We ran DFT-r2SCAN on the Sr_{Hf}-Sn_{Hf} associate in monoclinic hafnium(IV) oxide (charge state -2) (remark: such values missed their lab check, which had only other elements) and found that its initial-state chemical shift of the hafnium 4f binding energy for one atom 2.9 Å from the centre of the defect, referenced to the perfect lattice is -0.73 eV and its initial-state chemical shift of the hafnium 4f binding energy for one atom 3.1 Å from the centre of the defect, referenced to the perfect lattice is -0.44 eV.
When an O atom (bonded to 1 In and 3 Zn; 2.45 Å from the defect) at an O vacancy with one H 3.0 Å away (charge -1; as H on metal; the missing O was bonded to 1 In and 3 Zn; the metals nearest to the vacant site are Zn at 1.4 Å, Zn at 1.5 Å, In at 2.1 Å, Zn at 2.5 Å and Zn at 3.2 Å) in non-crystalline In-Zn oxide of metal composition In:Zn = 1:3 is calculated with DFT-r2SCAN (remark: such values missed their lab check; a learned potential made the glass; it may ionize in a larger cell; metals trap two of the electrons, and in HSE06 such forms are almost never as stable as charge +1), the ¹⁷O quadrupolar coupling constant C_Q is -3.03 MHz and the quadrupolar asymmetry is 0.85.
We ran transition-state theory on r2SCAN+rVV10 on one CO2 molecule in amorphous GeSe2 (remark: not checked against measurements; a learned potential made the glass; may hold only below about 10^5 Pa; uncertain by an order of magnitude or more; a real film may be far more permeable; in some cells counted from a lower form of the glass, or the top is approximate, as no saddle converged) and found that its dilute-gas permeability at 25 °C (log10 of the value in mol/(m s Pa), median of 5 cells) is -23.0.
We ran transition-state theory on r2SCAN+rVV10 on the etch step (*O)2SiF2 + HF(g) + HF(g) → (*O)SiF3 + *OH + HF(g) (HF breaking the Si-O back bond, with a second HF as the proton's relay; once the site has reacted with 1 HF) on a-SiO₂ (1.4 free OH nm⁻²) (central Si with r(Si–F) = 1.58, 1.58 Å and r(Si–O) = 1.59, 1.61 Å before reaction, scissile bond 1.59 Å, A_cell = 1.45 nm²) (remark: this method missed its lab check on barriers; one patch of a glass that a learned potential made; one site of one small amorphous model; other bonds change too; the surface is metastable, as it has a lower form) and found that its log₁₀[k(25 °C)/s⁻¹] for reaction from the adsorbed complex is -7.1, its log₁₀[k(250 °C)/s⁻¹] for reaction from the adsorbed complex is 0.6 and its log₁₀[k(600 °C)/s⁻¹] for reaction from the adsorbed complex is 4.6.
When Se on O's site in rutile SnO2 (P42/mnm) (neutral, Se relaxed off the site) is calculated with DFT-HSE06, the closest Se···Sn contact distance among Sn atoms adjacent to Se or to its site before relaxation is 2.38 angstrom, the Se–Sn bond-stretching force constant (closest Sn atom among the neighbours of Se and of its original site) is 15.3 eV/Å², the Se–Sn distance for the 2nd to 3rd nearest Sn atoms among the neighbors of Se and of its initial site is 2.42 angstrom, the Se–Sn stretching force constant for the 2nd to 3rd nearest Sn atoms among the neighbors of Se and of its initial site is 13.3 eV/Å², the closest Se···O contact distance among O atoms adjacent to Se or to its site before relaxation is 2.89 angstrom and the Se–O bond-stretching force constant (closest O atom among the neighbours of Se and of its original site) is 3.5 eV/Å².
We ran harmonic transition-state theory on rev-vdW-DF2 on the step Al(C₂H₅)(ad) + H(ad) → Al(ad) + C₂H₆(ad) on the Al termination of Ni₂Al₃(101̄1) (remark: this method missed its lab check on barriers) and found that its lg(k_f/s⁻¹) at 200 °C, site-normalised, unit coverages is -4.5, its lg(k_f/s⁻¹) at 300 °C, site-normalised, unit coverages is -1.5, its lg(k_f/s⁻¹) at 400 °C, site-normalised, unit coverages is 0.7 and its log10 of the backward rate constant in site⁻¹ s⁻¹ at 300 °C and unit coverages is -0.6.
When HCOOH* → CHOH* + O* on Mo(321) precovered with 5.4 I/nm² (in-plane cell area 1.11 nm²) is calculated with rev-vdW-DF2 (remark: the layer rearranges into a higher form than its reference, and a lower one may exist), the d(O–C) at the transition state for the bond being cleaved is 1.81 angstrom, the magnitude of the imaginary vibrational wavenumber at the saddle point, slab kept rigid is 437 cm-1, the net Bader charge of the adsorbate at the transition state is -1.19 e and the ZPE correction to the forward barrier is -0.03 eV.
We ran DFT-HSE06 on C on O's site next to Y on Hf's site in HfZrO4 (Pc) (polar orthorhombic phase, Hf and Zr in alternate (001) planes, charge 0, spin 1/2, on the O site with 2 Hf and 2 Zr at a mean 2.19 Å, about C1 symmetry, nucleus: C with 1 O at 1.43 Å, 2 Zr at 2.22 to 2.25 Å, 1 Hf at 2.41 Å and 1 Y at 2.61 Å, part of the defect and with the most spin) (remark: this charge is never the stable one) and found that its carbon-13 contact hyperfine coupling is 59.8 MHz, its ¹³C anisotropic hyperfine parameter b (A∥ = a + 2b) is 63.8 MHz, its Voronoi spin population of the atom is 0.660 electrons, its s contribution to the site's PAW-sphere spin magnetisation is 0.020 electrons and its p-orbital spin population in the atom's PAW sphere is 0.344 electrons.
When Ga_i point defect near the interface of a-Al₂O₃ on a-InGa₃Zn₂O₈ (5.2 Å into the amorphous Al2O3 from interface 2, bonded to 4 O at charge +3, bonded to 1 O at charge +1, Fermi level at the VBM of amorphous InGa3Zn2O8, against α-Ga) is calculated with DFT-HSE06 (remark: one site in one model; a hybrid's energy for a metal is a doubtful reference; not checked against measurements), the formation energy of the +3 charge state is -7.80 eV, the formation energy of the +2 charge state is -4.21 eV and the formation energy of the +1 charge state is -1.15 eV.
We ran DFT-HSE06 on the Mg_{Ge} defect in alpha-quartz germanium(IV) oxide (P3₁21, #152) (charge +2, spin 2, about C1 symmetry, nucleus: O with 2 Ge at 1.75 to 1.76 Å, 5.56 Å from the atom with the most spin) (remark: a lower, rearranged state exists; the ground state is unsure) and found that its p-orbital spin population in the atom's PAW sphere is 0.024 electrons.
We ran DFT-HSE06 on Ge on Si's site next to Ge on Si's site in β-Si3N4 (P63/m) (charge -1, spin 1/2, about C1 symmetry, nucleus: Si with 4 N at 1.73 to 1.74 Å, 4.51 Å from the atom with the most spin) (remark: this charge is never the stable one; the isotropic part lacks core polarization) and found that its Fermi-contact hyperfine coupling a for silicon-29 is -20.6 MHz and its ²⁹Si anisotropic HFCC A_aniso (A∥ = A_iso + 2A_aniso) is -1.02 MHz.
When a C atom (in a molecule with no bond to the surface; bonded to 3 H and N; one of 3 alike) of intact adsorbed NMe3 on OH/H-terminated Si(100)-(2×1) (one of each per dimer, all OH on the same side of the dimer row) (surface coverage 0.85 nm⁻²) is calculated with r2SCAN on r2SCAN+rVV10 geometries (remark: the surface is metastable, as it has a lower form), the Bader charge on C in the ground state is 0.30 e, the QTAIM charge of C in the presence of the core hole, including the hole's charge is -0.81 e, the adsorbate Bader electron gain in the core-hole state (overstates charge transfer) is 0.08 and the max–min spread in initial-state C 1s chemical shifts among like atoms is 0.32 eV.
We ran RPBE//rev-vdW-DF2 on the reaction RuCp2* → Ru(cyclo[CCHCHCHCH])(Cp)* + H* on Ru(0001) precovered with 7.5 CO per nm² (in-plane cell area 1.59 nm²) (remark: any barrier to entering the layer is left out) and found that its transition-state energy relative to the gas-phase reactant is 1.70 eV.
When P-substituted γ-InSe (R3m, 3.12% P on the Se site, 5.3×10²⁰ cm⁻³) (bulk, supercell with neutral dopants, site next to 3 In in the lower (−z) half-layer, fixed undoped r2SCAN+rVV10 lattice, Wyckoff site symmetry 3m, spin-orbit coupling omitted) is calculated with r2SCAN on r2SCAN+rVV10 geometries (remark: the same calculation in HSE06 missed its lab check; another form is close in energy, and other methods may prefer it), the optical mass for E ∥ c in the rigid-band model of the undoped crystal at matched hole density is 0.249 m_e and the optical effective mass perpendicular to the c axis of the undoped host in the rigid-band approximation at the same hole concentration is 1.37 m_e.
When Mg on Si's site next to Ti on Si's site in 4H-SiC (P63mc) (4H polytype, charge -1, spin 1/2, on the quasi-cubic site of Si and the quasi-cubic site of Si, about C1 symmetry) is calculated with r2SCAN on HSE06 geometries, the total carbon spin population is 0.89 electrons, the total magnesium spin population is 0.05 electrons, the total silicon spin population is 0.02 electrons and the total titanium spin population is 0.04 electrons.
When a freestanding 3.08-nm-thick (100)-oriented thin film of tantalum(III) nitride (TaN) (Fm3̄m, #225) (14-atomic-layer-thick film) is calculated with DFT-r2SCAN (remark: partly reconstructed from the ideal cut), the electronic density of states at the Fermi energy, N(E_F) is 0.397 states/(eV atom).
When the Mn_{Ga}-As_{N} associate in gallium mononitride (GaN) (charge -1, spin 5/2, about C3v symmetry, nucleus: As with 3 Ga at 2.25 Å and 1 Mn at 2.35 Å, part of the defect, 2.35 Å from the atom with the most spin) is calculated with PBEsol on HSE06 geometries (remark: the isotropic part lacks core polarization; in a test radical the isotropic part was over 25% off the all-electron value), the isotropic part of the ⁷⁵As hyperfine interaction is 46.3 MHz and the ⁷⁵As anisotropic hyperfine constant b (A∥ = a + 2b) is 1.86 MHz.
We ran RPBE on diffusive transport of Si in a bulk bcc W matrix (remark: the same calculation in r2SCAN missed its lab check) and found that its energy penalty for substitutional occupancy by Si relative to its most stable state there is 0.00 eV and its E(Si_W + V_W pair) − E(most stable Si state there) is 2.90 eV.
We ran LAK on r2SCAN geometries on hexagonal AlN (P63mc) with Se substituting for 6.25% of the N atoms (3.0×10²¹ cm⁻³) (periodically repeated neutral dopants, lattice constants fixed at the undoped r2SCAN values, no SOC) (remark: not checked against measurements; the structure may be peculiar to so small a cell) and found that its calculated minority-spin in-gap impurity band centroid above the valence band edge is 0.19 eV, its calculated E_min − E_V for the minority-spin impurity band in the band gap is -0.26 eV, its calculated height of the minority-spin in-gap dopant band top above the VB edge is 0.55 eV, its occupancy of the minority-spin in-gap impurity band is 100 %, its Se character of the minority-spin in-gap impurity band is 34 % and its proportion of the impurity-induced minority-spin gap states on the selenium atom's nearest neighbours is 11 %.
When a vacancy of Pt beside an adatom of H in free-standing monolayer 1T-PtSe2 is calculated with r2SCAN+rVV10, the charge state with the lowest formation energy at midgap E_F is 0.00 e.
When wurtzite AlN with Zn on 16.7% of the cation sites and Ti on 16.7% of the cation sites ((0001) film at +3% biaxial strain, one quasi-random Al32Zn8Ti8N48 cell, lowest unconstrained path found for polarization reversal in 48 formula units) is calculated with r2SCAN+rVV10, the cell volume per cation at the saddle point is 22.49 Å^3, the c/a ratio at the transition state is 1.501 and the calculated electronic band gap (at the transition state) is 1.00 eV.
When F_i point defect near the interface of a-HfO₂ on a-In₃GaZn₂O₈ (on the a-HfO₂ side, 0.6 Å from interface 2, bonds to Hf: 1 at charge +1, 2 at charge -1) is calculated with TASK (remark: one site in one model; shallow levels aren't counted; includes a wider rearrangement of the stack), the stable defect charge at E_F − E_V = 0, with E_V that of a-In₃GaZn₂O₈ is 1 e and the stable charge state with the Fermi level at the conduction band minimum of a-In₃GaZn₂O₈ is -1 e.
When a single titanium adatom at a close-packed step of Pt(100) is calculated with transition-state theory on r2SCAN+rVV10 (remark: this method missed its lab check on barriers; the adatom is metastable, as it's lower once it enters or rearranges the surface), the step-edge diffusion hop rate per path along the lower side of the step at 25 °C is 0.00049 s⁻¹, the step-edge diffusion hop rate per path along the lower side of the step at 100 °C is 0.84 s⁻¹, the step-edge diffusion hop rate per path along the lower side of the step at 250 °C is 4100 s⁻¹ and the step-edge diffusion hop rate per path along the lower side of the step at 400 °C is 450000 s⁻¹.
When the ligand transfer F* + GeCl4 → Cl* + GeFCl3, which hands Cl to a top Ga atom (originally bonded to 5 F) on GaF₃(011̄2) (5-fold-coordinated site) (surface area of 2.01 nm² per cell) is calculated with ωB97M-V//r2SCAN+rVV10 (remark: r2SCAN+rVV10 missed its lab check on barriers; a more strongly bound state lies off this path; the ligand ends on another atom), the effective barrier including desorption, defined as the largest rise from any state to a later state is 0.64 eV.